crystal	system	theory	remark	reaction free energy (25 °C, 1 bar of each gas) [eV]	reaction free energy (400 °C, 1 bar of each gas) [eV]	reaction free energy (900 °C, 1 bar of each gas) [eV]
non-crystalline LaAlO3	reaction La-O + HCl → La-Cl + H-O of one molecule with one La-O bond, at one 2.6 Å bond picked for a low product, with the attacked La bonded to 7 O, and the leaving O to 4 La at angles of 97°, 113° and 126° to the bond	r2SCAN+rVV10	this method missed its lab check on reaction energies; a learned potential made the glass; other bonds change too; the search is unsure in glasses with a metal; the molecule falls apart with no barrier	-0.98	-0.39	0.38